KCr$_{27}$S$_{42}$ (space group No. 147); r²SCAN; ρ$_{calc}$: 3.36 g cm⁻³; decomposition energy ΔE$_{d}$ (compound minus competing phases): 54 meV per atom; atomization energy per atom: 4.13 eV per atom; density of states at the Fermi level: 0.31 per eV per atom
NaC$_{6}$Sb$_{3}$ (space group No. 164); r²SCAN; ρ$_{calc}$: 4.37 g cm⁻³; decomposition energy ΔE$_{d}$ (compound minus competing phases): 59 meV per atom; density of states at the Fermi level: 0.33 per eV per atom
AgInS$_{2}$ (space group No. 166); r²SCAN; ρ$_{calc}$: 5.97 g cm⁻³; decomposition energy ΔE$_{d}$ (compound minus competing phases): 44 meV per atom; atomization energy per atom: 3.33 eV per atom [observed: AgInS2 (chalcopyrite, I-42d): density = 5 g/cm³ (X-ray)]
GdAgHg$_{7}$Cd$_{3}$Te$_{4}$Se$_{8}$ (space group No. 1); r2SCAN+rVV10; ρ$_{calc}$: 7.03 g cm⁻³; decomposition energy ΔE$_{d}$ (compound minus competing phases): 93 meV per atom
FeGaAlSe$_{4}$ (space group No. 156); r²SCAN; ρ$_{calc}$: 4.64 g cm⁻³; decomposition energy ΔE$_{d}$ (compound minus competing phases): 41 meV per atom; atomization energy per atom: 3.72 eV per atom
Mg$_{8}$Cd$_{7}$Sn$_{16}$GeP$_{32}$ (space group No. 1); HSEsol; ρ$_{calc}$: 4.17 g cm⁻³
GaSbTe (space group No. 55); r2SCAN+D4; ρ$_{calc}$: 5.60 g cm⁻³; decomposition energy ΔE$_{d}$ (compound minus competing phases): -5 meV per atom
Rb$_{3}$NaMg$_{6}$Sn$_{2}$O$_{12}$ (space group No. 12); r²SCAN; ρ$_{calc}$: 4.89 g cm⁻³; decomposition energy ΔE$_{d}$ (compound minus competing phases): 87 meV per atom; atomization energy per atom: 4.55 eV per atom